First-principles data

According to DD-r2SCAN, Cu incorporated on the Si sublattice in zinc-blende SiGe (ordered phase of the alloy, minimum-energy defect configuration at each q) (remark: the spin is unsure; not checked against measurements) has a trap level E$_{t}$ − E$_{v}$ (0/−) of 0.31 eV, a pressure derivative of the (0/-1) level position above the valence-band maximum of -8 meV/GPa and a pressure coefficient of the energy separation from the (0/-1) level up to the CBM of -9 meV/GPa.
At the HISS level, Rh incorporated on the Hf sublattice in baddeleyite-type hafnium oxide (total magnetic moment 2 μB for q = +1 and 1 μB for q = 0) (remark: the spin is unsure; the host also self-traps holes; such values missed their lab check) shows a photon energy of vertical emission on hole capture at charge 0, if radiative of 0.21 eV and an optical ionization energy (vertical) for hole detrapping from charge +1 of 2.05 eV.
According to GGA-PBEsol, Ge-doped polar orthorhombic (Pca2_1) Hf$_{0.5}$Zr$_{0.5}$O$_{2}$ with Ge on 3.12% of the cation sites and uncompensated vacancies on 3.12% of the O sites (fully relaxed, single Zr$_{16}$Hf$_{15}$GeO$_{62}$ SQS) (remark: not checked against measurements) has a tr(ε^S)/3 (static, relative) of 24.8, an average ion-clamped dielectric constant ε$_{∞}$ of 5.61, a static dielectric tensor component ε$_{11}$ at fixed strain, with 1 along the long axis a of 21.3, a clamped static relative permittivity along b of 27.3 and an ε$_{c}$ at fixed strain (static, polar axis) of 25.8.
According to scalar-relativistic LDA, an isolated pair of neutral Ti and Ru atoms (lowest electronic state found, spin-unrestricted) (remark: unlike r2SCAN's) has a number of unpaired electrons (n$_{α}$ − n$_{β}$) at r = 0.3 Å of 0.00, a number of unpaired electrons (n$_{α}$ − n$_{β}$) at r = 0.35 Å of 0.00, a number of unpaired electrons (n$_{α}$ − n$_{β}$) at r = 0.45 Å of 2 and a number of unpaired electrons (n$_{α}$ − n$_{β}$) at r = 0.5 Å of 2.
According to r²SCAN, an O atom (bonded to 2 Ga and 2 Zn; 3.01 Å from the defect) at an O vacancy holding one H (charge +1; as H on metal; the missing O was bonded to 2 Ga and 2 Zn; nearest metals Zn at 1.8 Å, Zn at 2.0 Å, Ga at 2.5 Å, Zn at 3.0 Å and Ga at 3.0 Å) in a-GaZnO (Ga:Zn = 1:1) (remark: such values missed their lab check; a learned potential made the glass) has a ¹⁷O C_Q of 2.83 MHz and a quadrupolar asymmetry parameter η$_{Q}$ of 0.31.
According to optB88-vdW//rev-vdW-DF2, CH$_{2}$C(CH$_{2}$)NH* → CH$_{2}$C(CH$_{2}$)N* + H* on the Si-terminated CoSi$_{2}$(111) surface (remark: not checked against measurements) has a reaction energy E$_{rxn}$, non-interacting separate adsorbates of 0.11 eV.
At the r2SCAN on HSE06 geometries level, a vacancy of O in alpha-quartz SiO2 in P3221 (charge +1, spin 1/2, about C1 symmetry, nucleus: O with 2 Si at 1.61 to 1.62 Å, 1.62 Å from the atom with the most spin, the 3rd highest in isotropic coupling's size of 3 such) (remark: this charge is never the stable one; in a test radical the isotropic part was over 25% off the all-electron value) shows a ¹⁷O isotropic hyperfine coupling constant of -57.3 MHz and a uniaxial hyperfine constant b of the oxygen-17 nucleus (A∥ = a + 2b) of -13.0 MHz.
At the r2SCAN+rVV10 level, wurtzite Al0.67Sc0.33N with Lu on 4.17% of the cation sites (stress-free, one quasi-random Al30Sc16Lu2N48 cell) shows a mean Z*$_{⊥}$(Al), perpendicular to c of 2.65 e, a mean Z*$_{33}$ of Al (3 ∥ c) of 2.76 e, a mean Z*$_{⊥}$(Sc), perpendicular to c of 3.01 e, a mean Z*$_{33}$ of Sc (3 ∥ c) of 3.26 e, a mean Z*$_{⊥}$(Lu), perpendicular to c of 2.86 e and a mean Z*$_{33}$ of Lu (3 ∥ c) of 3.16 e.
According to optB88-vdW//rev-vdW-DF2, the reaction CH2C(CH2)CHO* → CH2C(CH2)CO* + H* on Ru(0001) (remark: the same calculation in rev-vdW-DF2 missed its lab check) has a reaction barrier measured from the adsorbed reactant of 0.41 eV.
At the ωB97X-D3(BJ) level, Pt(CH$_{3}$)$_{2}$ + CH$_{3}$CH$_{2}$I → Pt(C$_{2}$H$_{5}$)(CH$_{3}$)$_{2}$I (gas phase, oxidative addition) shows a Hirshfeld charge on Pt in the product of 0.46 e.
At the optB86b-vdW on r2SCAN geometries level, Cu diffusion via vacancies in vanadium aluminum carbide in P6$_{3}$/mmc (substitutional on the Al site, paired with V_Al) (remark: the same calculation in r2SCAN missed its lab check; diffusion in real samples may be far faster) shows an E$_{a}$ for diffusion, equilibrium c$_{v}$, vs. bulk Al of 3.76 eV.
At the LAK on r2SCAN geometries level, an O atom (bonded to 3 In; 2.83 Å from the defect) (the higher in coupling of 2 such) at interstitial H (charge +1; as a hydroxyl; nearest metals In at 2.7 Å, In at 2.8 Å, In at 3.1 Å, In at 3.2 Å and In at 3.2 Å) in In$_{2}$O$_{3}$ in the amorphous phase (remark: such values missed their lab check; a learned potential made the glass; includes a lasting rearrangement of the glass; the sign means little, as η is near 1) shows a ¹⁷O C_Q of -5.14 MHz.
At the r2SCAN+rVV10 level, the reaction N-H* + hexyne → N-(hexyne·H)* (hexyne = 3-hexyne) on β-Si3N4(0001) with 6.0 OH and 6.0 NH per nm² (1.50 nm² cell) (remark: an unconfirmed saddle; the slab has a lower form) shows a Bader partial charge on the reacting N atom in the transition-state structure of -1.79 e and a Bader partial charge on the reacting H atom in the transition-state structure of 0.40 e.
According to r2SCAN with HSE06 band edges + a polaron self-interaction correction, Er incorporated on the Ga sublattice in gallium aluminum nitride (GaAl$_{7}$N$_{8}$) in Cm (ordered phase of the alloy) has a ZPL energy for electron capture by the +1 charge state of 4.82 eV, a reorganization energy for electron capture by the q = +1 defect of 0.62 eV, an avg. phonon energy (e⁻ capture at q = +1) of 70 meV, a lower bound to the Huang-Rhys S factor for electron capture at a centre in charge state +1 of 8.9, a classical electron capture barrier for charge state +1 of 7.10 eV and a spectral width of the emission at T = 300 K (e⁻ capture, initial q = +1) of 0.53 eV.
At the r2SCAN+rVV10 level, one Ar atom in Si$_{4}$O$_{5}$N$_{2}$ glass (deepest energy well in a single cell, centered 2.85 Å from the closest atom of the undisturbed matrix, with a closest contact of 2.94 Å between Ar and O) (remark: not checked against measurements; a learned potential made the glass) shows an E$_{sol}$ (vs. free gas, < 0 if bound) of -0.10 eV and a zero-point energy (ZPE) contribution to the energy of solution of 0.02 eV.
At the r2SCAN on HSE06 geometries level, C on O's site next to N on O's site in beta-Ga2O3 in C2/m (charge 0, spin 1/2, on the O site with 3 Ga at a mean 1.87 Å and the O site with 3 Ga at a mean 1.87 Å, about Cs symmetry, nucleus: Ga with 5 O at 1.94 to 2.10 Å and 1 N at 2.06 Å, 2.94 Å from the atom with the most spin) (remark: this charge is never the stable one) shows a nuclear quadrupole coupling constant (NQCC) of gallium-69 of 13.7 MHz and a Voronoi atomic spin population ρ of 0.000 electrons.